Calculations on an N atom (in a molecule with no bond to the surface; bonded to 2 C and Sn; accepting an H bond from N; one of 4 alike) of intact adsorbed Sn(NMe2)4 on NH₂/NH-terminated β-Si₃N₄(0001) with 6.0 NH₂ nm⁻² and 6.0 NH nm⁻² (surface concentration Γ = 0.67 nm⁻²) with r2SCAN on r2SCAN+rVV10 geometries yield a ground-state partial charge on N from Bader analysis of -1.30 e, a Bader charge of N with the core hole (hole charge included) of -1.19 e, a screening electrons gained by the adsorbate with the core hole (Bader count, which overstates charge transfer) of 0.07 and a CLS_max − CLS_min for N 1s over like atoms (initial state) of 0.14 eV.

Calculations on a W atom (in Cl4W; bonded to 4 Cl, and to 2 Ir of the surface) of the adsorbed product of the step WCl5 → WCl4* + Cl* on adsorbate-free Ir(111) (surface concentration Γ = 0.98 nm⁻²) with RPBE ΔSCF on r2SCAN+rVV10 geometries (remark: its lab check passed, but had no case like this; its calibration, in a metal, may not carry over; the product may have lower forms; about the mean of a spin-split line; less sure for a transition metal in a compound) yield a W 4f7/2 core-level binding energy (CLBE, Fermi-level reference, aligned to one measured peak) of 32.39 eV.

With HSE, we obtain for the Sn_Si–Al_Si pair in alpha-quartz silica (charge +1, spin 1, about C1 symmetry, nucleus: O with 1 Si at 1.61 Å and 1 Al at 1.67 Å, 2.83 Å from the atom with the most spin) (remark: HSE06, which gave the structure, may spread the hole too far) a principal component of A(¹⁷O) with the smallest absolute value of 1.91 MHz, a ¹⁷O principal hyperfine coupling constant (middle by magnitude) of 5.59 MHz, a largest-magnitude principal value of the ¹⁷O hyperfine tensor of -17.9 MHz and a core correction A_1c to the ¹⁷O Fermi-contact hyperfine coupling of 7.58 MHz.

With r²SCAN, we obtain for Zn/Zr co-substituted Al₀.₇₅Sc₀.₂₅N in the layered hexagonal phase, kept flat, with cation-site fractions of 2.08% and 2.08%, respectively (unstressed, disorder represented by a single Al₃₄Sc₁₂ZrZnN₄₈ quasirandom cell) (remark: not checked against measurements) a relative energy (wurtzite phase = 0) of 122.8 meV per formula unit.

Calculations on Si on Hf's site next to Sn on Hf's site in monoclinic HfO2 (P21/c) (charge +1, spin 1/2, about C1 symmetry, nucleus: O with 1 O at 2.14 Å and 3 Hf at 2.14 to 2.18 Å, with the most spin) with HSE yield a principal component of A(¹⁷O) with the smallest absolute value of 18.8 MHz, a ¹⁷O principal hyperfine coupling constant (middle by magnitude) of 19.9 MHz, a largest-magnitude principal value of the ¹⁷O hyperfine tensor of -274 MHz and a core correction A_1c to the ¹⁷O Fermi-contact hyperfine coupling of 84.0 MHz.

Calculations on the Co(0001)/w-Al₀.₈₆Sc₀.₁₄N(0001)/Co(0001) junction in short circuit (film thickness 8 cation layers, ordered zigzag chains of the minor cation, hcp Co constrained to the film's in-plane lattice, abrupt junctions, one domain) with r2SCAN+rVV10 (remark: this method missed its lab check; an electrode reconstructed; includes any change in the interface's bonding) yield a change in electron Schottky barrier height on polarization reversal (P away from minus toward the electrode) of -0.19 eV and an effective charge-screening length l_eff of -0.007 Å.

Calculations on an O vacancy holding one H (charge 0; as H on metal; the missing O was bonded to 2 Ga and 1 Zn; nearest metals Ga at 1.8 Å, Ga at 1.9 Å, Zn at 2.1 Å, Zn at 3.5 Å and In at 3.7 Å) in amorphous oxide with a metal composition of In:Ga:Zn = 1:4:1 with LAK on r2SCAN geometries (remark: not checked against measurements; a learned potential made the glass; it may ionize in a larger cell; this form is never the stable one in HSE06) yield an In, Ga and H hyperfine-induced ESR width (SD of the full spectrum about its centre) of 128.0 mT, a square root of the second central moment of the full EPR spectrum due to In, Ga and H hyperfine interactions without the nucleus contributing most of 53.4 mT and a spin-density participation ratio normalised to a cell of about 170 atoms of 0.033.

Calculations on a C atom (in a molecule with no bond to the surface; bonded to 3 H and Si; one of 3 alike) of intact adsorbed SiMe3(OMe) on silicon (100) surface (2×1) whose dimers each carry one hydrogen atom and one OH group, with all the groups on the same side of the row (surface concentration Γ = 0.85 nm⁻²) with r2SCAN ΔSCF on r2SCAN+rVV10 geometries (remark: not checked against measurements; the surface is metastable, as it has a lower form) yield a C 1s core-level shift referenced to C with 3 H neighbours and one Si neighbour in SiMe3(OMe) vapour of -0.33 eV, an initial-state part of the C 1s shift (relative to C bonded to 3 H and Si in gaseous SiMe3(OMe)) of 0.63 eV and a final-state (screening) part of the C 1s shift (relative to C bonded to 3 H and Si in gaseous SiMe3(OMe)) of -0.96 eV.